Task: estimate the r2SCAN meta-GGA result for glassy Al0.7K0.14B0.08Si0.08O1.4 (remark: a learned potential made the glass).
Answer: static dielectric constant 6.63

Task: estimate the r²SCAN+rVV10 result for glassy B–C–N (10 at.% B, 80 at.% C and 10 at.% N, density 3.281 g/cm³) (remark: a learned potential made the glass).
Answer: Young's modulus 754 GPa, mean coordination 3.79, mean bond length 1.529 Å, formation energy 0.500 eV/atom and pressure 18 GPa

Q: What does r2SCAN meta-GGA give for amorphous Co82Zr7B6P5 (remark: a learned potential made the glass)?
A: The density is 8.327 g/cm³, the mean coordination is 12.2, the mean bond length is 2.519 Å and the formation energy is -0.0259 eV/atom.

Q: What does HSE06 hybrid DFT give for amorphous Ge34S66 (remark: a learned potential made the glass)?
A: The theoretical gap without tail states is 2.89 eV.

Task: estimate the r²SCAN+rVV10 result for glassy Si–N (45 at.% Si and 55 at.% N, density 2.654 g/cm³) (remark: a learned potential made the glass).
Answer: Young's modulus 213 GPa, mean bond length 1.788 Å, formation energy -0.954 eV/atom and pressure -8.7 GPa

Q: What does r2SCAN meta-GGA give for glassy Si0.15Sb0.21Te0.64 (remark: a learned potential made the glass)?
A: The static dielectric constant is 26.3.

Q: What does r²SCAN with HSE06's shift give for glassy silicon aluminum yttrium oxynitride (Al/(Si+Al+Y) = 0.25, Y/(Si+Al+Y) = 0.25, N/(N+O) = 0.35) (remark: a learned potential made the glass)?
A: The theoretical Tauc gap is 4.91 eV and the refractive index at 633 nm is 1.858.

Task: estimate the r2SCAN meta-GGA result for glassy zirconium barium oxynitride (Ba/(Zr+Ba) = 0.15, N/(N+O) = 0.2) (remark: a learned potential made the glass).
Answer: static dielectric constant 24.0

Task: estimate the a learned potential result for glassy Al0.35La0.35Ta0.3O1.8.
Answer: density 6.029 g/cm³, number density 72.03 atoms/nm³ and mean coordination of the cations 5.934

Task: estimate the r²SCAN with HSE06's shift result for amorphous As22Se49S29 (remark: a learned potential made the glass; this method failed a lab check: Tauc gap, between like materials).
Answer: theoretical Tauc gap 1.73 eV

Q: What does r2SCAN meta-GGA give for melt-quenched amorphous W0.58Fe0.15Cu0.1B0.17 (remark: a learned potential made the glass)?
A: The density is 15.34 g/cm³, the mean coordination is 12.2, the mean bond length is 2.667 Å and the formation energy is 0.239 eV/atom.

Q: What does r²SCAN+rVV10 give for amorphous Ta75Bi25 oxide (remark: a learned potential made the glass)?
A: The density is 7.891 g/cm³, the Young's modulus is 75.9 GPa, the mean coordination of the cations is 5.67, the mean bond length is 2.048 Å and the formation energy is -2.71 eV/atom.

Task: estimate the r²SCAN with HSE06's shift result for glassy Ge0.11Sb0.29Te0.25Se0.35 (remark: a learned potential made the glass; this method failed a lab check: Tauc gap, between like materials).
Answer: theoretical Tauc gap 0.935 eV

Q: What does r2SCAN meta-GGA give for amorphous Ge35Sn15Te35Se15 (remark: a learned potential made the glass)?
A: The static dielectric constant is 34.7.

Q: What does r²SCAN+rVV10 give for glassy P0.05Te0.5S0.45 (remark: a learned potential made the glass)?
A: The density is 4.301 g/cm³, the Young's modulus is 17.4 GPa, the mean coordination is 2.24, the mean bond length is 2.493 Å and the formation energy is 0.0793 eV/atom.

Q: What does a learned potential give for glassy Ge0.115Si0.1As0.24S0.545?
A: The density is 2.708 g/cm³, the number density is 34.99 atoms/nm³ and the mean coordination is 2.675.

Q: What does r²SCAN+rVV10 give for glassy lanthanum zirconium oxynitride (Zr/(La+Zr) = 0.5, N/(N+O) = 0.5) (remark: a learned potential made the glass)?
A: The density is 5.772 g/cm³, the Young's modulus is 91.0 GPa, the mean coordination of the cations is 5.70, the mean bond length is 2.326 Å and the formation energy is -2.61 eV/atom.

Task: estimate the r2SCAN meta-GGA result for amorphous Co50Fe36B14 (remark: a learned potential made the glass).
Answer: density 8.064 g/cm³, mean coordination 12.4, mean bond length 2.471 Å and formation energy 0.0289 eV/atom

Q: What does r²SCAN+rVV10 give for glassy Si0.5B0.22P0.21Al0.07O1.96 (remark: a learned potential made the glass)?
A: The density is 2.282 g/cm³, the Young's modulus is 57.6 GPa, the mean coordination of the cations is 3.84, the mean bond length is 1.565 Å and the formation energy is -2.73 eV/atom.

Q: What does r2SCAN meta-GGA give for glassy silicon aluminum oxynitride (Al/(Si+Al) = 0.09, N/(N+O) = 0.9) (remark: a learned potential made the glass)?
A: The static dielectric constant is 8.96.

Q: What does r2SCAN meta-GGA give for glassy Ge0.26Sb0.29Te0.45 (remark: a learned potential made the glass)?
A: The static dielectric constant is 39.0.

Task: estimate the a learned potential result for glassy Ge0.115As0.24Te0.645.
Answer: density 5.319 g/cm³, number density 29.49 atoms/nm³ and mean coordination 2.594

Task: estimate the r²SCAN+rVV10 result for glassy La0.5Zr0.26Nb0.24O1.87 (remark: a learned potential made the glass).
Answer: density 5.735 g/cm³, Young's modulus 91.4 GPa, mean coordination of the cations 6.58, mean bond length 2.300 Å and formation energy -3.54 eV/atom

Task: estimate the r²SCAN with HSE06's shift result for glassy Si0.61B0.27Ge0.12O1.86 (remark: a learned potential made the glass).
Answer: theoretical Tauc gap 6.61 eV and refractive index at 633 nm 1.487

Q: What does r2SCAN meta-GGA give for glassy W0.51Si0.09B0.4 (remark: a learned potential made the glass)?
A: The density is 14.07 g/cm³, the mean coordination is 10.8, the mean bond length is 2.543 Å and the formation energy is 0.0544 eV/atom.

Task: estimate the r²SCAN with HSE06's shift result for glassy Si0.62La0.17B0.16Y0.05O1.81 (remark: a learned potential made the glass).
Answer: refractive index at 633 nm 1.621

Task: estimate the r²SCAN with HSE06's shift result for amorphous Ti50Pb35Bi15 oxide (remark: a learned potential made the glass).
Answer: theoretical Tauc gap 3.56 eV and refractive index at 633 nm 2.389

Q: What does r²SCAN+rVV10 give for glassy Si0.9B0.1O1.95 (remark: a learned potential made the glass)?
A: The density is 2.159 g/cm³, the Young's modulus is 58.9 GPa, the mean coordination of the cations is 3.91, the mean bond length is 1.602 Å and the formation energy is -2.92 eV/atom.

Q: What does r²SCAN with HSE06's shift give for glassy Ti0.55Hf0.45O2 (remark: a learned potential made the glass)?
A: The theoretical Tauc gap is 4.17 eV and the refractive index at 633 nm is 2.294.

Q: What does r²SCAN with HSE06's shift give for glassy SiC (atomic ratio Si:C = 60:40, density 2.644 g/cm³) (remark: a learned potential made the glass; this method failed a lab check: refractive index)?
A: The refractive index at 633 nm is 3.210.

Q: What does a learned potential give for glassy Mg0.59Al0.35Sc0.06O1.2?
A: The density is 2.987 g/cm³, the number density is 86.69 atoms/nm³ and the mean coordination of the cations is 4.685.

Q: What does r²SCAN with HSE06's shift give for glassy Ge0.47Te0.17Se0.36 (remark: a learned potential made the glass; this method failed a lab check: Tauc gap, between like materials)?
A: The theoretical Tauc gap is 0.616 eV.